Zr48CoSi15 (zirconium cobalt silicide) (P1) was studied in r²SCAN, where its theoretical band gap Eg equals 0.0 eV.

Within HSE, MnAlSi (manganese aluminum silicide) (I4mm) is found to have a theoretical band gap Eg of 2.0 eV.

Ta18Al6C13 (tantalum aluminum carbide) (P-62m) (without spin polarization) was studied in r²SCAN, where its theoretical band gap Eg equals 0.0 eV.

MgMnTi2O6 (magnesium manganese titanium oxide) (R3) was studied in r2SCAN+U+rVV10, where its theoretical band gap Eg equals 2.6 eV.

MgHg4Te5 (magnesium mercury telluride) (I-4m2) (start: HSE06) was studied in GW (G₀W₀@HSE06), where its theoretical band gap Eg equals 0.7 eV.

Within HSE, Rb2Bi4Se7 (rubidium bismuth selenide) (P21/m) is found to have a theoretical band gap Eg of 1.2 eV.

LaCoN3 (lanthanum cobalt nitride) (C2/m) was studied in r²SCAN, where its theoretical band gap Eg equals 0.7 eV.

Within HSE06+D3, Li2PbGeO4 (I-42m) is found to have a theoretical band gap Eg of 3.9 eV.